Compound & Case & Functional & Remark & Result \\
\hline
H-covered Si(001)-2×1 & band of the Si-H stretch of SiH bonded to two Si and Sn (one mode per cell) at the reacting site after the step H* + H* → H2(g) (at neighbouring atoms of two dimers in one row (Si-H and Sn-H)), 2.4 nm² cell & GGA-PBEsol & not checked against measurements; the product may have lower forms & infrared intensity (per cell, field normal to the surface) 13 km/mol \\
alpha-cristobalite SiO$_{2}$ (101) surface carrying 4.9 × 10¹⁴ single silanols/cm² & band of the rock of CH2 bonded to two C (mixed with the bend of CH bonded to two C and Ir; the higher in wavenumber of 2 such; one mode per cell) at the reacting site after the step O-H* + Ir(MeCp)(chd) → O-Ir(chd)* + MeCpH (chd = 1,3-cyclohexadiene), slab model with a cell area of 1.6 nm² & rev-vdW-DF2 & not checked against measurements; the product may have lower forms & infrared intensity (per cell, field normal to the surface) 0.4 km/mol \\
β-Si3N4(0001) with 6.0 NH2 and 6.0 NH per nm² & band of the bend of CH bonded to two C and Hf (the 4th highest in wavenumber of 5 such; 2 modes per cell) at the reacting site after the step N-H* + HfCp(NMe2)3 → N-Hf(C5H5)(NMe2)2* + HNMe2, 1.5 nm² cell & GGA-PBEsol & not checked against measurements; the product may have lower forms; rough, from few k-points & infrared intensity (per cell, summed over both in-plane directions) 6.7 km/mol \\
aminated monoclinic HfO$_{2}$(001) with 3.8 bridging NH$_{2}$ and 3.8 bridging OH per nm² & band of the Hf-N stretch of NH bonded to three Hf (mixed with the antisymmetric Hf-O stretch of O bonded to three Hf; skeletal bend at Hf bonded to N and five O; the lower in wavenumber of 2 such; one mode per cell) at the reacting site after the step N-H* + HfCl4 → N-HfCl3* + HCl, slab model with a cell area of 1.1 nm² & r2SCAN+rVV10 & not checked against measurements; the product may have lower forms; less sure, as it couples to atoms that were held & infrared intensity (per cell, field normal to the surface) 14 km/mol \\
amorphous InGaZnO4 with 6.9 OH per nm² & band of the Zr-Cl stretch of Cl bonded to Zr (one mode per cell) at the reacting site after the step O-ZrCl3* + H2O → O-ZrCl2(OH)* + HCl (earlier: ZrCl4 binds at O-H and loses Cl as HCl), 1.2 nm² cell & GGA-PBEsol & not checked against measurements; one small patch, and a learned potential made the glass; other bonds also changed, which the equation doesn't show; the product may have lower forms & infrared intensity (per cell, field normal to the surface) 17 km/mol \\